Simulation summary

decomposition of adsorbed HCOOH to adsorbed HCO and adsorbed OH on Mo(110) with 7.1 preadsorbed F atoms per nm² (1.12 nm² cell) was studied in rev-vdW-DF2 (remark: not checked against measurements; the layer rearranges into a higher form than its reference, and a lower one may exist), where its reaction energy (each species adsorbed separately) equals -1.14 eV.
Within RPBE//r2SCAN+rVV10, the reaction MoO2Cl2 → MoOCl2* + O* on (2×2)-O/Ru(0001) with 1/4 ML of O at hcp sites (1.01 nm² cell) (remark: not checked against measurements) is found to have a reaction energy (from the separated reactants to the adsorbed products) of 0.18 eV.